Calculations on an O atom (bonded to 1 Ga and 2 Zn; 2.99 Å from the defect) at an O vacancy holding one H (charge +1; as H on metal; the missing O was bonded to 2 Ga and 1 Zn; nearest metals Ga at 1.7 Å, Ga at 1.8 Å, Zn at 3.4 Å, Ga at 3.9 Å and In at 3.9 Å) in low-density a-InGaZnO4 model with ρ = 5.24 g·cm⁻³ with r2SCAN (remark: not checked against measurements; a learned potential made the glass; without the cell's charged background, about 0.2 eV higher per unit of positive charge; with the core hole its sign may differ) yield an initial-state O 1s core-level binding energy shift relative to the O average in the defect-free film of -0.20 eV and an initial-state O 1s core-level binding energy shift relative to the same atom in the defect-free structure of -0.06 eV.